Computed values

ordered Cs0.5Rb0.5Te (Pmc2_1, No. 26), +2% equibiaxial strain in (001) by r²SCAN (remark: without LO-TO splitting) -> highest phonon wavenumber at q = 0 (without LO–TO splitting) 167 cm⁻¹
Li7O2Cl3 (I4/mmm, No. 139) by PBEsol (remark: without LO-TO splitting) -> highest phonon wavenumber at q = 0 (without LO–TO splitting) 594 cm⁻¹
CuGa7 (Fm-3m, No. 225), constrained to the AgGa7 lattice by r²SCAN (remark: without LO-TO splitting) -> highest phonon wavenumber at q = 0 (without LO–TO splitting) 153 cm⁻¹
Ga4As3Bi (P-43m) by GFN1-xTB (tight binding) (remark: without LO-TO splitting) -> highest phonon wavenumber at q = 0 (without LO–TO splitting) 212 cm⁻¹
VTa2N3 (R32, No. 155) by PBEsol (remark: without LO-TO splitting) -> highest phonon wavenumber at q = 0 (without LO–TO splitting) 640 cm⁻¹
Ta3W2V (P4/mmm, No. 123) by HSE06 (remark: without LO-TO splitting) -> highest phonon wavenumber at q = 0 (without LO–TO splitting) 229 cm⁻¹
MnZnSi (P4/nmm, No. 129) by r²SCAN (remark: not the ground state; without LO-TO splitting) -> highest phonon wavenumber at q = 0 (without LO–TO splitting) 353 cm⁻¹
V2Mn3Al (Cmmm, No. 65), uniaxial strain ε = +0.8% along [100] by PBEsol (remark: doubtful; without LO-TO splitting) -> highest phonon wavenumber at q = 0 (without LO–TO splitting) 423 cm⁻¹
HfCo2Cu (P4/mmm, No. 123), constrained to the HfRh2Cu lattice by r²SCAN (remark: without LO-TO splitting) -> highest phonon wavenumber at q = 0 (without LO–TO splitting) 215 cm⁻¹
CaYPt4Zn2 (P-6m2, No. 187) by PET-OMat-S (machine-learned potential) (remark: without LO-TO splitting) -> highest phonon wavenumber at q = 0 (without LO–TO splitting) 204 cm⁻¹
BaPtGa (P4/nmm, No. 129) by r²SCAN (remark: without LO-TO splitting) -> highest phonon wavenumber at q = 0 (without LO–TO splitting) 176 cm⁻¹
ordered CuIn0.75Ga0.25O2 (P-3m1, No. 164) by PET-MAD-S 1.6 (machine-learned potential) (remark: without LO-TO splitting) -> highest phonon wavenumber at q = 0 (without LO–TO splitting) 724 cm⁻¹
ordered LiIn0.5Ga0.5O2 (I-4, No. 82), at p = 6 GPa by r²SCAN (remark: without LO-TO splitting) -> highest phonon wavenumber at q = 0 (without LO–TO splitting) 685 cm⁻¹
PbCd4Se5 (I-4, No. 82) by PBEsol (remark: without LO-TO splitting) -> highest phonon wavenumber at q = 0 (without LO–TO splitting) 184 cm⁻¹
BaCaAs2 (P-6m2) by PET-OMAD-S (machine-learned potential) (remark: without LO-TO splitting) -> highest phonon wavenumber at q = 0 (without LO–TO splitting) 217 cm⁻¹
Pb5Mg2S5Se2 (R3m) by MACE-MPA-0 (machine-learned potential) (remark: without LO-TO splitting) -> highest phonon wavenumber at q = 0 (without LO–TO splitting) 302 cm⁻¹
Ga2Al5Sb7 (R3m, No. 160) by PET-OMat-S+D3(BJ) (machine-learned potential) (remark: without LO-TO splitting) -> highest phonon wavenumber at q = 0 (without LO–TO splitting) 332 cm⁻¹
Ti3TaIn2 (P-3m1, No. 164) by PET-MAD-S 1.6 (machine-learned potential) (remark: without LO-TO splitting) -> highest phonon wavenumber at q = 0 (without LO–TO splitting) 275 cm⁻¹
YV2Ga2 (I4/mmm, No. 139), at p = 10 GPa by PET-OMat-S (machine-learned potential) (remark: without LO-TO splitting) -> highest phonon wavenumber at q = 0 (without LO–TO splitting) 292 cm⁻¹
Mg2Zn4S3Te3 (P3m1, No. 156) by r²SCAN (remark: without LO-TO splitting) -> highest phonon wavenumber at q = 0 (without LO–TO splitting) 386 cm⁻¹
LaZnGe (Imma, No. 74) by PBEsol (remark: without LO-TO splitting) -> highest phonon wavenumber at q = 0 (without LO–TO splitting) 242 cm⁻¹
K2RbTlI4 (P2/m, No. 10) by PET-OMat-S (machine-learned potential) (remark: without LO-TO splitting) -> highest phonon wavenumber at q = 0 (without LO–TO splitting) 106 cm⁻¹
MgSc2HfN4 (P2/m, No. 10) by r²SCAN (remark: without LO-TO splitting) -> highest phonon wavenumber at q = 0 (without LO–TO splitting) 689 cm⁻¹
WC-type TaC (P-6m2, No. 187), under +1.12% shear between [11-20] and [1-100] by PBEsol (remark: without LO-TO splitting) -> highest phonon wavenumber at q = 0 (without LO–TO splitting) 523 cm⁻¹
CoIr5 (P4/mmm) by r²SCAN (remark: without LO-TO splitting) -> highest phonon wavenumber at q = 0 (without LO–TO splitting) 245 cm⁻¹
Sn3Pb5O12 (P1) by PBEsol (remark: without LO-TO splitting) -> highest phonon wavenumber at q = 0 (without LO–TO splitting) 602 cm⁻¹
ordered Ga0.25Al0.75As0.75Sb0.25 (P3m1, No. 156), +2.4% equibiaxial strain in (0001) by r²SCAN (remark: without LO-TO splitting) -> highest phonon wavenumber at q = 0 (without LO–TO splitting) 366 cm⁻¹
LaAu4Sb (F-43m) by PBEsol (remark: without LO-TO splitting) -> highest phonon wavenumber at q = 0 (without LO–TO splitting) 188 cm⁻¹
CrIr3 (Pm-3m, No. 221), -0.75% equibiaxial strain in (110) by PET-OMat-S (machine-learned potential) (remark: without LO-TO splitting) -> highest phonon wavenumber at q = 0 (without LO–TO splitting) 185 cm⁻¹
Sc3ZrSn2 (P-4m2, No. 115) by PET-OMAD-S (machine-learned potential) (remark: without LO-TO splitting) -> highest phonon wavenumber at q = 0 (without LO–TO splitting) 250 cm⁻¹
CaCu2Zn2 (I4/mmm, No. 139) by HSE12 (remark: without LO-TO splitting) -> highest phonon wavenumber at q = 0 (without LO–TO splitting) 194 cm⁻¹
Cs4AuHCl2 (P2/m, No. 10), uniaxial strain ε = +0.5% along [010] by HSE06 (remark: without LO-TO splitting) -> highest phonon wavenumber at q = 0 (without LO–TO splitting) 393 cm⁻¹